Simulation summary

r²SCAN+rVV10 run on bare Ta(110), surface Ta atom (bonded to 10 Ta, and to Cl of the adsorbate; 0.1 Å above the adsorbate-free surface's top heavy atom; one of 6 alike) beside reacted Cl2 (split into 2 × Cl (on Ta)), coverage 0.81 per nm² (remark: other products may be lower) finished: min. Ta-Ta bond distance = 2.79 Å, Ta-Ta bond length (max) = 3.47 Å, Ta–Cl(ads) bond length = 2.55 Å